DFT results

Formula; Space group; Case; Functional; Calculated min. direct gap [eV]
chalcopyrite lithium aluminum telluride; -; (110)-oriented surface, thickness t = 6.7 Å; HISS; 2.861
antifluorite lithium sulphide; Fm-3m; (110)-oriented surface, thickness t = 22.1 Å; SCAN; 3.975
ordered GeS0.4Se0.4Te0.2; Cm; (010)-oriented surface, thickness t = 3.9 Å; DFT-HSE06; 1.540
CsKPdH4; I-4m2; -; DFT-HSE06; 3.722
strontium trisulfide; P-421m; (100)-oriented surface, thickness t = 16.6 Å; DFT-r2SCAN; 1.621
Fr2MgF4; I4/mmm; (100) surface, 8.4 Å film; HISS; 7.196
ordered Hf0.5Zr0.5S2; C2/m; -; HSE06+D3; 1.890
ordered Mg0.25Hg0.25Zn0.5S; R3m; (11-20)-oriented surface, thickness t = 3.9 Å; DFT-HSE06; 3.589